When Sc₅P₄S [I4/mmm, no. 139] (at 6 GPa) is calculated with r2SCAN+rVV10, the mean density of states in a window of roughly ±0.2 eV centred on EF is 0.183 states/eV per atom. When Mg₂SnTe₄ [I4̄2m, no. 121] is calculated with PBEsol, the average volume per atom is 35.1 Å³/atom. We ran r²SCAN on ordered HfPtZn₀.₇₅Cd₀.₂₅ [P1̄, no. 2] (+2.4% biaxial strain in the (010) plane, other dimensions held) and found that its mean nearest-neighbour distance is 2.707 angstrom, its minimum first-shell distance around Zn is 2.624 angstrom and its longest center-to-vertex distance in the Zn coordination polyhedron is 3.359 angstrom. When CaNiSi2 [Cmmm] is calculated with SCAN, the computed energy band gap is 0.00 eV.